Simulation summary

| Crystal | Space group | Method | Remark | Result | experiment |
|---|---|---|---|---|---|
| iron monosilicide | Fm-3m | DFT-PBEsol | not the ground state | volumetric mass density 5.563 g/cm3; average distance from each atom to its closest neighbor 2.322 Å; lattice parameter a 4.645 Å; shortest interatomic distance involving Fe 2.322 Å | FeSi (P213): density 6.1 g/cm³ (300 K) |
| Ti₃SiGe₄ | P-43m | DFT-PBEsol | - | volumetric mass density 4.055 g/cm3; average distance from each atom to its closest neighbor 2.445 Å; lattice parameter a 5.742 Å; average Ti-site bond length (4 nearest neighbors) 2.515 Å | - |